First-principles data

transition-state theory on rev-vdW-DF2//r2SCAN+rVV10 run on bare W(110) surface, reaction AlMe2(OiPr) → AlC4H10O* + CH3* (AlMe2(OiPr) = isopropoxodimethylaluminium) at a full inhibitor layer of bis(dimethylamino)dimethylsilane (bound by SiMe2(NMe2)2 → SiC4H12N* + C2H6N*; 1.3 per nm²), cell footprint 1.48 nm², gas pressure set to 10 Pa (remark: not checked against measurements; from a constrained structure, not a true saddle; the product can fall back, so it assumes a further step that takes 1 s; the top may be a constrained point on the way into the layer; with estimated vibrations) finished: base-10 logarithm of the per-site net rate in s⁻¹ at 150 °C, assuming no competing reactions = -6.6, base-10 logarithm of the per-site net rate in s⁻¹ at 250 °C, assuming no competing reactions = -7.8, base-10 logarithm of the per-site net rate in s⁻¹ at 350 °C, assuming no competing reactions = -9.1
transition-state theory on r2SCAN+rVV10 run on Ru(0001)-(1×1)-H with H in fcc sites, reaction MoO2Cl2 → MoOCl2* + O*, cell footprint 1.01 nm², gas pressure set to 10 Pa (remark: this method missed its lab check on sticking probabilities; another reaction may be faster; the product can fall back, so it assumes a further step that takes 1 s) finished: base-10 logarithm of the per-site net rate in s⁻¹ at 150 °C, assuming no competing reactions = -17.0, base-10 logarithm of the per-site net rate in s⁻¹ at 250 °C, assuming no competing reactions = -16.3, base-10 logarithm of the per-site net rate in s⁻¹ at 350 °C, assuming no competing reactions = -15.7, base-10 logarithm of the per-site net rate in s⁻¹ at 450 °C, assuming no competing reactions = -15.3
transition-state theory on r2SCAN+rVV10 run on methylated a-SiO₂ (SiOCH model) with 2.8 Si-CH₃ and 1.4 OH per nm², reaction toluidine → C7H8N* + H* (by N-H scission, opening one of the surface's Si-O bonds; toluidine = p-toluidine), cell footprint 1.45 nm², gas pressure set to 10 Pa (remark: this method missed its lab check on sticking probabilities; one patch of a glass that a learned potential made; the product can fall back, so it assumes a further step that takes 1 s; the slab may have a lower form; with estimated vibrations) finished: base-10 logarithm of the per-site net rate in s⁻¹ at 150 °C, assuming no competing reactions = -20.9, base-10 logarithm of the per-site net rate in s⁻¹ at 250 °C, assuming no competing reactions = -19.8, base-10 logarithm of the per-site net rate in s⁻¹ at 350 °C, assuming no competing reactions = -19.1, base-10 logarithm of the per-site net rate in s⁻¹ at 450 °C, assuming no competing reactions = -18.6
transition-state theory on rev-vdW-DF2//r2SCAN+rVV10 run on clean (100) surface of TiN, reaction HfCl4 → HfCl3* + Cl* at a full inhibitor layer of trimethoxy(propyl)silane (bound by Si(nPr)(OMe)3 → SiC5H13O2* + CH3O*; 1.7 per nm²), cell footprint 1.78 nm², gas pressure set to 10 Pa (remark: not checked against measurements; from a constrained structure, not a true saddle; its electronic state is in doubt; with estimated vibrations) finished: base-10 logarithm of the per-site net rate in s⁻¹ at 150 °C, assuming no competing reactions = 4.2, base-10 logarithm of the per-site net rate in s⁻¹ at 250 °C, assuming no competing reactions = 4.1, base-10 logarithm of the per-site net rate in s⁻¹ at 350 °C, assuming no competing reactions = 3.8
transition-state theory on optB88-vdW//r2SCAN+rVV10 run on bare Mo(110) surface, reaction Hf(NMe2)4 → C8H23HfN4* + H* (by C-H scission; Hf(NMe2)4 = tetrakis(dimethylamido)hafnium) at a full inhibitor layer of acetylacetone (enol) (bound by Hacac → C5H7O2* + ½ H2; 3.3 per nm²), less one molecule per cell,, cell footprint 1.54 nm², gas pressure set to 10 Pa (remark: not checked against measurements; assumes that the H is carried off; from a constrained structure, not a true saddle; with estimated vibrations) finished: base-10 logarithm of the per-site net rate in s⁻¹ at 150 °C, assuming no competing reactions = -4.3, base-10 logarithm of the per-site net rate in s⁻¹ at 250 °C, assuming no competing reactions = -4.7, base-10 logarithm of the per-site net rate in s⁻¹ at 350 °C, assuming no competing reactions = -4.9
transition-state theory on r2SCAN+rVV10 run on disordered RuO₂ layer on Ru(0001), with 3.8 OH per nm² (a model of ruthenium's native oxide), reaction HfCl4 → HfCl3* + Cl* at a full inhibitor layer of aniline (bound by aniline + OH* → C6H6N* + H2O; 3.8 per nm²), less one molecule per cell,, cell footprint 1.57 nm², gas pressure set to 10 Pa (remark: not checked against measurements; an upper limit; its electronic state is in doubt; one patch of a glass that a learned potential made; with estimated vibrations) finished: base-10 logarithm of the per-site net rate in s⁻¹ at 150 °C, assuming no competing reactions = 4.2, base-10 logarithm of the per-site net rate in s⁻¹ at 250 °C, assuming no competing reactions = 4.1, base-10 logarithm of the per-site net rate in s⁻¹ at 350 °C, assuming no competing reactions = 4.1
transition-state theory on r2SCAN+rVV10 run on amorphous HfO₂ surface bearing 6.7 OH groups per nm², reaction Hf(NEtMe)4 → HfC12H32N4(H)* (in which the surface's O-H bond parts, with what it took from the surface in brackets; Hf(NEtMe)4 = tetrakis(ethylmethylamido)hafnium) at a full inhibitor layer of butanethiol (bound by BuSH + OH* → C4H9S* + H2O; 3.3 per nm²), less one molecule per cell,, cell footprint 1.19 nm², gas pressure set to 10 Pa (remark: not checked against measurements; from a constrained structure, not a true saddle; one patch of a glass that a learned potential made; the product can fall back, so it assumes a further step that takes 1 s; with estimated vibrations) finished: base-10 logarithm of the per-site net rate in s⁻¹ at 150 °C, assuming no competing reactions = -0.1, base-10 logarithm of the per-site net rate in s⁻¹ at 250 °C, assuming no competing reactions = -4.0, base-10 logarithm of the per-site net rate in s⁻¹ at 350 °C, assuming no competing reactions = -6.6
transition-state theory on ωB97M-V//r2SCAN+rVV10 run on amorphous Si₃N₄ with 4.3 NH₂ and 4.3 NH per 100 Å² of surface, reaction N-H* + Hf(MeCp)2Me(OMe) → N-Hf(MeCp)2(OMe)* + CH4 (Hf(MeCp)2Me(OMe) = methoxo(methyl)bis(methylcyclopentadienyl)hafnium) at a full inhibitor layer of acetylacetone (enol) (bound by Hacac + NH2* → C5H7O2* + NH3; 3.4 per nm²), less one molecule per cell,, cell footprint 1.16 nm², gas pressure set to 10 Pa (remark: not checked against measurements; an unconfirmed saddle; its edge-sharing tetrahedra may be unusually reactive; one patch of a glass that a learned potential made; the separated products may be too high; the slab has a lower form; with estimated vibrations) finished: base-10 logarithm of the per-site net rate in s⁻¹ at 150 °C, assuming no competing reactions = -21.3, base-10 logarithm of the per-site net rate in s⁻¹ at 250 °C, assuming no competing reactions = -18.1, base-10 logarithm of the per-site net rate in s⁻¹ at 350 °C, assuming no competing reactions = -16.0
transition-state theory on optB88-vdW//r2SCAN+rVV10 run on amorphous Al₂O₃ surface bearing 7.2 OH groups per nm², reaction MoCl5 → MoCl4* + Cl* at a full inhibitor layer of benzenethiol (bound by PhSH + OH* → C6H5S* + H2O; 2.7 per nm²), less one molecule per cell,, cell footprint 1.11 nm², gas pressure set to 10 Pa (remark: not checked against measurements; one patch of a glass that a learned potential made; the product can fall back, so it assumes a further step that takes 1 s; the slab has a lower form; with estimated vibrations) finished: base-10 logarithm of the per-site net rate in s⁻¹ at 250 °C, assuming no competing reactions = -4.0, base-10 logarithm of the per-site net rate in s⁻¹ at 400 °C, assuming no competing reactions = -5.0, base-10 logarithm of the per-site net rate in s⁻¹ at 550 °C, assuming no competing reactions = -6.6
transition-state theory on optB88-vdW//r2SCAN+rVV10 run on bare Cu(111) surface, reaction [C4H9S]* + Ru(tmm)(CO)3 → [C4H9S]Ru(tmm)(CO)2* + CO (Ru(tmm)(CO)3 = tricarbonyl(trimethylenemethane)ruthenium) at a full inhibitor layer of diethyl sulfide (bound by Et2S → C4H9S* + ½ H2; 2.7 per nm²), cell footprint 1.48 nm², gas pressure set to 10 Pa (remark: not checked against measurements; an unconfirmed saddle; the separated products may be too high; with estimated vibrations) finished: base-10 logarithm of the per-site net rate in s⁻¹ at 150 °C, assuming no competing reactions = -13.2, base-10 logarithm of the per-site net rate in s⁻¹ at 250 °C, assuming no competing reactions = -10.8, base-10 logarithm of the per-site net rate in s⁻¹ at 350 °C, assuming no competing reactions = -9.2
transition-state theory on rev-vdW-DF2//r2SCAN+rVV10 run on hydroxylated m-ZrO₂(1̄11) with 4.5 bridging OH/nm², reaction O-H* + Hf(NMe2)4 → O-Hf(NMe2)3* + HNMe2 (Hf(NMe2)4 = tetrakis(dimethylamido)hafnium) at a full inhibitor layer of butanal (bound by butanal + H* → C4H9O*; 3.0 per nm²), less one molecule per cell,, cell footprint 1.33 nm², gas pressure set to 10 Pa (remark: not checked against measurements; an unconfirmed saddle; the separated products may be too high; with estimated vibrations) finished: base-10 logarithm of the per-site net rate in s⁻¹ at 150 °C, assuming no competing reactions = 3.3, base-10 logarithm of the per-site net rate in s⁻¹ at 250 °C, assuming no competing reactions = 1.1, base-10 logarithm of the per-site net rate in s⁻¹ at 350 °C, assuming no competing reactions = -0.3
transition-state theory on rev-vdW-DF2//r2SCAN+rVV10 run on amorphous WO₃, OH coverage 4.1 nm⁻² (native WOx model), reaction C2H5O* → C2H4 + O* + H* at a full inhibitor layer of ethanol (bound by EtOH + OH* → C2H5O* + H2O; 3.4 per nm²), in-plane cell area 1.46 nm² (remark: r2SCAN+rVV10 missed its lab check on layers' densities and losses; a lower path may exist; may be too low, as electrons probably enter the slab's coarsely sampled conduction band; one patch of a glass that a learned potential made; the loss may only thin the layer; with estimated vibrations) finished: base-10 logarithm of the per-site net rate in s⁻¹ at 150 °C, assuming no competing reactions = -4.8, base-10 logarithm of the per-site net rate in s⁻¹ at 250 °C, assuming no competing reactions = -1.4, base-10 logarithm of the per-site net rate in s⁻¹ at 350 °C, assuming no competing reactions = 1.0, base-10 logarithm of the per-site net rate in s⁻¹ at 450 °C, assuming no competing reactions = 2.7